| Crystal | Case | Theory | Remark | Shortest edge of the pseudocubic cell [Å] | Middle edge of the pseudocubic cell [Å] | Longest edge of the pseudocubic cell [Å] |
|---|---|---|---|---|---|---|
| antipolar orthorhombic Pbca HfO$_2$ with cation fractions of 6.25% lanthanum and 6.25% tantalum | epitaxially strained to the (001) plane of the polar phase at 0% biaxial strain, in its own lowest-energy orientation, single Hf$_{28}$La$_2$Ta$_2$O$_{64}$ SQS | r2SCAN+rVV10 | not checked against measurements | 5.033 | 5.058 | 5.255 |
| Sc-doped monoclinic ZrO$_2$ (P21/c) with Sc on 12.5% of cation sites and charge-compensating vacancies on 3.12% of O sites | epitaxially strained to the (001) plane of the polar phase at +2% biaxial strain, in its own lowest-energy orientation, single Zr$_{28}$Sc$_4$O$_{62}$ SQS | r2SCAN+rVV10 | not checked against measurements | 5.162 | 5.165 | 5.336 |
| antipolar orthorhombic Pbca Hf$_{0.5}$Zr$_{0.5}$O$_2$ with cation fractions of 12.5% aluminum and 6.25% molybdenum | 0 GPa, Hf$_{13}$Zr$_{13}$Al$_4$Mo$_2$O$_{64}$ quasirandom supercell, single configuration | LDA | not checked against measurements | 4.920 | 4.971 | 5.141 |
| antipolar Pbca phase of HfO$_2$ with 6.25% Sn substitution on the cation sublattice | epitaxially strained to the (001) plane of the polar phase at -2% biaxial strain, in its own lowest-energy orientation, single Hf$_{30}$Sn$_2$O$_{64}$ SQS | LDA | not checked against measurements | 4.878 | 5.082 | 5.180 |
| Al-doped monoclinic Hf$_{0.25}$Zr$_{0.75}$O$_2$ (P21/c) with Al on 6.25% of cation sites and charge-compensating vacancies on 1.56% of O sites | 0 GPa, Zr$_{23}$Hf$_7$Al$_2$O$_{63}$ quasirandom supercell, single configuration | r2SCAN+rVV10 | not checked against measurements | 5.125 | 5.164 | 5.304 |
| HfO$_2$:(Y,Nb) in the polar Pca2₁ phase, on 6.25% and 6.25% of cation sites respectively | epitaxially strained to the (001) plane of the polar phase at 0% biaxial strain, in its own lowest-energy orientation, single Hf$_{28}$Y$_2$Nb$_2$O$_{64}$ SQS | LDA | not checked against measurements | 4.989 | 5.009 | 5.189 |
| tetragonal (P42/nmc) HfO2 with Y on 12.5% of the cation sites and compensating vacancies on 3.12% of the O sites | clamped to the polar phase's (111) plane at -2% biaxial strain, in its own lowest orientation, one quasi-random Hf28Y4O62 cell | LDA | not checked against measurements; the tetragonal cell is distorted, and is tetragonal only on average | 5.036 | 5.045 | 5.054 |
| tetragonal P42/nmc ZrO$_2$ with Al substituting 12.5% of the cation sites and charge-compensating vacancies on 3.12% of the O sites | epitaxially strained to the (001) plane of the polar phase at -2% biaxial strain, in its own lowest-energy orientation, single Zr$_{28}$Al$_4$O$_{62}$ SQS | r2SCAN+rVV10 | not checked against measurements; the tetragonal cell is distorted, and is tetragonal only on average | 4.926 | 5.138 | 5.186 |
| monoclinic ZrO$_2$, space group P21/c, with Ge on 6.25% and Ti on 6.25% of cation sites | 0 GPa, Zr$_{28}$Ge$_2$Ti$_2$O$_{64}$ quasirandom supercell, single configuration | r2SCAN | not checked against measurements | 5.118 | 5.143 | 5.358 |
| antipolar orthorhombic Pbca Hf$_{0.5}$Zr$_{0.5}$O$_2$ with cation fractions of 6.25% yttrium and 6.25% tantalum | epitaxially strained to the (001) plane of the polar phase at 0% biaxial strain, in its own lowest-energy orientation, single Hf$_{14}$Zr$_{14}$Y$_2$Ta$_2$O$_{64}$ SQS | r2SCAN+rVV10 | not checked against measurements | 5.026 | 5.050 | 5.255 |
| vacancy-compensated Ba-doped HfO$_2$ in the antipolar Pbca structure, 6.25% Ba on cation sites, 3.12% V_O on O sites | epitaxially strained to the (001) plane of the polar phase at -2% biaxial strain, in its own lowest-energy orientation, single Hf$_{30}$Ba$_2$O$_{62}$ SQS | PBEsol | not checked against measurements | 4.916 | 5.168 | 5.273 |
| monoclinic HfO$_2$, space group P21/c, with La on 9.38% and V on 9.38% of cation sites | 0 GPa, Hf$_{26}$La$_3$V$_3$O$_{64}$ quasirandom supercell, single configuration | r2SCAN | not checked against measurements | 5.143 | 5.179 | 5.391 |
| polar Pca2₁ Hf$_{0.5}$Zr$_{0.5}$O$_2$ containing Lu on 6.25% of cation sites together with compensating O-site vacancies on 1.56% of O sites | epitaxially strained to the (001) plane of the polar phase at 0% biaxial strain, in its own lowest-energy orientation, single Hf$_{15}$Zr$_{15}$Lu$_2$O$_{63}$ SQS | r2SCAN+rVV10 | not checked against measurements | 5.051 | 5.086 | 5.255 |